Simulation summary

The reaction Hf(NMe2)4 → Hf(NMe2)3* + NMe2* (Hf(NMe2)4 = tetrakis(dimethylamido)hafnium) at a full inhibitor layer of dichlorodimethylsilane (bound by SiMe2Cl2 → SiC2H6* + 2 Cl*; 2.0 per nm²) on clean W(110) (1.48 nm² surface unit cell) was studied in optB88-vdW//r2SCAN+rVV10 (remark: not checked against measurements; the inhibitors move aside, over an unknown barrier), where its ΔE<sub>TS</sub> (vs. separated reactants) equals -0.13 eV, its surface reaction barrier starting from the adsorbed state equals 0.78 eV, its E<sub>TS</sub>(inhibited) − E<sub>TS</sub>(uninhibited), each at its best site equals 2.83 eV and its adsorbed-product state energy with respect to the isolated reactants equals -1.17 eV.